Simulation summary

Mg3Y4Bi in R-3m, (11-20) surface, 13.3 Å film | r2SCAN+SOC | workfunction: 3.65 eV
CaYPt2 in Amm2, orthorhombic, (010) facet, film thickness 9.6 Å | hybrid DFT (HSE06) | calculated band gap E_g: 0.00 eV